{"compound": "SiO2(101) (α-cristobalite, 4.9 single silanols/nm²)", "system": "band of the bend of OH bonded to Si (mixed with the Si-O stretch of OH bonded to Si; motion of the slab's own bonds; the lower in wavenumber of 2 such; 2 modes per cell) at the reacting site before the step O-HfCl3* + Me2NNH2 → O-HfCl2(NHNMe2)* + HCl (earlier: HfCl4 binds at O-H and loses Cl as HCl), supercell cross-section 1.6 nm²", "method": "GGA-PBEsol", "remark": "such values missed their lab check in r2SCAN+rVV10; less sure, as it couples to atoms that were held", "intensity-weighted average harmonic wavenumber [cm⁻¹]": 843}